Computed values

crystal & symmetry & system & theory & remark & result \\
\hline
CaZn$_{3}$O$_{4}$ & I$\bar{4}$2m & +1% [100] uniaxial strain & r²SCAN & - & m$_{h}$* (harmonic average over directions) 1.149 m_0 \\
Co2AgAl & P-6m2 & - & SevenNet-0 (machine-learned potential) & - & wavenumber of the lowest-lying optical phonon at the Brillouin zone centre (negative if imaginary) 72.87 cm⁻¹ \\
InAlSb$_{2}$ & P3m1 & +1% [11$\bar{2}$0] uniaxial strain & PBEsol+D3(BJ) & doubtful: the gap is so narrow that the bands may be inverted & m$_{h}$* (harmonic average over directions) 0.063 m_0 \\
TaW4Nb3 & Cmmm & - & PBEsol & - & mean atomic volume 16.5 Å3/atom \\
WC-type NbN & - & -0.8% (10$\bar{1}$0) biaxial strain & PBE & - & wavenumber of the lowest-lying optical phonon at the Brillouin zone centre (negative if imaginary) 514.3 cm⁻¹ \\
Sn3N4 & I-43d & - & r²SCAN & - & relative energy E$_{rel}$ (reference: P31c structure) 12.90 meV atom⁻¹ \\
monoclinic K$_{2}$TeCl$_{6}$ & - & - & HSEsol & - & calculated VBM–CBM gap 3.62 eV \\
Ga$_{4}$C & P$\bar{4}$3m & - & PBE & - & electronic DOS in a window of about ±0.2 eV centered on the Fermi energy 0.332 states/eV per atom \\
TiFeO$_{4}$ & C222 & -1.5% [110] uniaxial strain & PBEsol & - & maximum first-shell Ti–neighbour separation r$_{max}$ 1.996 Å; average strain perpendicular to the loading direction 0.620 % \\
Ru$_{3}$SiGe$_{4}$ & P3m1 & - & r²SCAN & - & mean atomic volume 17.7 Å3/atom \\
Pb$_{2}$LaTaO$_{6}$ & R$\bar{3}$ & - & PW91 & - & mean atomic volume 15.9 Å3/atom \\
MgAl & Fd$\bar{3}$m & - & PET-OMAD-S (machine-learned potential) & - & energy difference ΔE with respect to the R$\bar{3}$m ordered configuration 1.709 meV atom⁻¹ \\